First-principles data

Task: estimate the HSE06 result for monoclinic Y4S4TeSe [C2/m].
Answer: a 6.751 angstrom, lattice parameter b 13.12 angstrom, lattice parameter c 6.752 angstrom, mass density 3.965 g/cm^3, average nearest-neighbor distance ⟨d_NN⟩ 2.754 angstrom and conventional-cell β 104.8 degrees

Task: estimate the r2SCAN+D3(BJ) result for trigonal TiAs2O6Br2 [P-3].
Answer: bulk modulus B 58 GPa

Q: What does r2SCAN give for orthorhombic La2GeSi [Pmc21]?
A: The resistivity ρ at 300 K is 72.6 μΩ-cm.

Task: estimate the HSE12s result for Pt2CuAu [I4/mmm] (on the lattice of Pt2CuZn).
Answer: calculated bandgap energy 0.00 eV